First-principles data

monoclinic In$_{3}$Se$_{2}$S$_{2}$(110) surface (space group No. 12), slab thickness = 14.8 Å
functional: hybrid DFT (HSE06)
conduction band minimum below the vacuum level: 4.97 eV

monoclinic Ga$_{2}$InTe$_{3}$ (space group No. 12)
functional: PET-OMAD-S+D3(BJ) (machine-learned potential)
ΔE$_{f}$: -0.24 eV atom⁻¹